Computed values

| formula | system | method | remark | ⁶³Cu isotropic hyperfine constant [MHz] |
|---|---|---|---|---|
| alpha-quartz silicon(IV) oxide | substitutional Cu on the Si site (CuSi), charge -2, spin 1/2, about C2 symmetry, nucleus: Cu with 4 O at 1.87 to 1.93 Å, part of the defect and with the most spin | PBEsol on HSE06 geometries | transition-metal guests' couplings missed their lab check; much of the isotropic part may be the PAW potential's error; the orbital term is left out, and may be large | -160 |